Formula & Space group & Functional & Energy of mixing from Ga3P2Sb and In3P2Sb in the Cm structure [meV/atom] \\
\hline
In3Ga3P4Sb2 & Cm & PBEsol & 6.580 \\